DFT results

cubic scandium aluminum germanide (Sc$_2$AlGe) (Fm-3m, No. 225) | DFT-PBEsol | formation energy -0.49 eV atom⁻¹
rhombohedral KBCH$_6$ (R3m, No. 160) | DFT-r2SCAN | net magnetic moment μ 0.00 μB/atom
hexagonal MoTcB$_2$C (P6$_3$mc, No. 186) | DFT-r2SCAN | net magnetic moment μ 0.00 μB/atom
defect chalcopyrite HgGa2S4 (I-4) | DFT-r2SCAN | static dielectric constant κ 11.2
rhombohedral calcium tungsten oxide (CaW$_2$O$_6$) (R32, No. 155) | DFT-r2SCAN | formation energy -2.54 eV atom⁻¹
orthorhombic niobium ruthenium boride (NbRuB$_3$) (Cmcm, No. 63) | DFT-PBEsol | density 8.10 g/cm³ | N(E$_F$) 0.41 per eV per atom
hexagonal intermetallic NdPt$_3$Be$_2$ (P6/mmm, No. 191) | r2SCAN+rVV10 | spin polarization of the current (negative for minority spin) 0.0 % | √⟨v_F²⟩ 8.16 10⁵ m/s | minimum plasma frequency over all directions 4.03 eV | ρ × λ 14.1 10⁻¹⁶ Ω m² | ρ$_{0λ}$ along the optimal transport axis 8.4 10⁻¹⁶ Ω m² | ρ × λ (worst-case axis) 21.4 10⁻¹⁶ Ω m²
GeCl3 (R-3) | r2SCAN+D4 | density 2.44 g/cm³
triclinic sodium niobium oxide (Na$_2$Nb$_4$O$_{11}$) (P1, No. 1) | DFT-r2SCAN | net magnetic moment μ 0.00 μB/atom
aluminum nitride (AlN) | HSE06, of the electrons alone, at long wavelengths | refractive index anisotropy (Δn) 0.044 | index of refraction 2.035 [expt.: refractive index = 2.15 (at 413.3 nm)]
ScZr (Fd-3m) | PBEsol, Reuss's bound at 300 K | bulk modulus in the Reuss approximation at 300 K calculated with the PBEsol functional 72 GPa
hexagonal nickel gallium germanide (Ni$_3$Ga$_2$Ge) (P6/mmm, No. 191) | DFT-r2SCAN | density 7.75 g/cm³ | ΔE vs. competing phases 40 meV per atom | energy of cohesion 4.24 eV atom⁻¹ | N(E$_F$) 0.53 per eV per atom
orthorhombic CsAgIBr (Cmcm, No. 63) | r2SCAN+rVV10 | net magnetic moment μ 0.00 μB/atom
tetragonal magnesium aluminum antimonide (MgAlSb) (I4/mmm, No. 139) | DFT (LDA) | cell volume per atom 21.5 Å3/atom
orthorhombic barium palladium oxide (Ba$_2$PdO$_3$) (Immm, No. 71) | DFT-r2SCAN (remark: or more) | hole effective mass in the heaviest direction 50 mₑ
hexagonal lithium chloride (LiCl) (P6$_3$/mmc, No. 194) | DFT (LDA) | 1/α at 30.4 nm (TDDFT) 400.6 nm | 1/α at 58.4 nm (TDDFT) 12.3 nm | reflectivity at 30.4 nm (TDDFT) 0.25 % | reflectivity at 58.4 nm (TDDFT) 7.8 % | optical penetration depth at 30.4 nm divided by that at 58.4 nm 32.6
NaTaMoO6 (R3) | G0W0 from r2SCAN | calculated G0W0 band gap used for the scissor correction of the spectrum 3.71 eV | calculated G0W0 band gap 3.71 eV
LaNi2Si2 (I4/mmm) | DFT-r2SCAN | cell volume per atom 16.3 Å3/atom
rhombohedral BiInSe$_2$S (R3m, No. 160) | r2SCAN with spin-orbit coupling | uniaxial spin fraction at the CB edge (r2SCAN) 50 % | conduction-band-edge spin splitting calculated with r²SCAN 104 meV | single-axis spin fraction at the valence band edge in r²SCAN 50 % | VBM spin splitting (r2SCAN) 126 meV | r2SCAN k-linear spin-splitting coefficient at the CBM 1.43 eV Å
rhombohedral PbZr(BO$_3$)$_2$ (R-3, No. 148) | DFT-HSE06 | calculated minimum direct energy gap 5.56 eV
rhombohedral AgSbP$_2$S$_6$ (R-3, No. 148) | DFT-r2SCAN | cell volume per atom 23.8 Å3/atom
orthorhombic H$_2$Si$_2$O (Pmmn, No. 59) | DFT-HSE06 | calculated energy gap 1.44 eV [expt.: H2Si2O (siloxene, planar): optical gap = 2.6 eV (as prepared, approximate absorption edge, diffuse reflectance)]
TiGeO4 (Cmmm) | DFT-r2SCAN | density 5.17 g/cm³ | ΔE vs. competing phases 15 meV per atom | energy of cohesion 5.88 eV atom⁻¹
tetragonal zirconium beryllium arsenide (ZrBe$_2$As) (P4/nmm, No. 129) | DFT-r2SCAN | net magnetic moment μ 0.00 μB/atom
cubic magnesium cobalt antimonide (MgCoSb) (F-43m, No. 216) | DFT-r2SCAN | maximum local magnetic moment 0.95 Bohr magnetons | J$_s$ 0.00 T | absolute DOS spin polarization at E$_F$ 0.0 % | energy change from FM to the most stable non-FM ordering -18.7 meV per magnetic atom
hexagonal Zr$_3$Ru$_3$GeAs$_2$ (P-62m, No. 189) | DFT-r2SCAN | formation energy -0.94 eV atom⁻¹
orthorhombic vanadium nickel boride (VNiB$_3$) (Cmcm, No. 63) | DFT-r2SCAN | cell volume per atom 7.8 Å3/atom
AuO2 (P42/mnm) | DFT-PBEsol | density 10.81 g/cm³ | N(E$_F$) 0.29 per eV per atom
RbScO2 (P63/mmc) | DFT-r2SCAN | density 4.61 g/cm³ | ΔE vs. competing phases -27 meV per atom | energy of cohesion 5.55 eV atom⁻¹
tetragonal yttrium rhodium silicide (YRh$_2$Si$_2$) (I4/mmm, No. 139) | DFT-PBEsol | phonon-limited resistivity along the most conductive direction at 300 K 11.12 μΩ·cm | resistivity anisotropy ρ$_{max}$/ρ$_{min}$ 2.16 | phonon-limited electrical resistivity at 77 K from the Ziman formula 2.12 μΩ·cm | temperature coefficient of the phonon-limited resistivity at 300 K 0.39 % per K | Drude relaxation time at 300 K 15.3 fs | plasma frequency (PBEsol) 4.31 eV
orthorhombic GeAsSe (Pnna, No. 52) | DFT-HSE06 | calculated energy gap 2.27 eV
orthorhombic intermetallic TiNb$_3$ (Cmcm, No. 63) | DFT-r2SCAN | ΔE vs. competing phases 30 meV per atom | energy of cohesion 5.97 eV atom⁻¹ | N(E$_F$) 1.53 per eV per atom